Simulation summary

Formula & Space group & Theory & Result \\
\hline
MgMnGe & P4/nmm & DFT (r2SCAN) & DOS(E$_F$) 0.29 per eV per atom \\
Ac$_3$AlVS$_7$ & P6$_3$ & DFT (r2SCAN) & largest spin magnetic moment in an atom-centered sphere 2.30 μB; average spin splitting within 1 eV below the valence band maximum 0.004 eV; mean spin-splitting energy over the first 1 eV of the unoccupied bands 0.020 eV; ΔE (lowest non-altermagnetic order minus lowest altermagnetic order) 0.0 meV per magnetic atom \\
Sc$_4$CoNi$_2$Pd & R-3m & DFT (r2SCAN) & avg. Bader vol. (Sc) 10.8 Å3; avg. Bader vol. (Co) 20.7 Å3; avg. Bader vol. (Ni) 20.6 Å3; avg. Bader vol. (Pd) 24.7 Å3 \\
Y3PdPt2InSn2 & Amm2 & DFT (r2SCAN) & small-sphere absorption in water over the 400–700 nm range 14 μm²/μm³; small-sphere absorption in water over the 700–1350 nm range 4.1 μm²/μm³ \\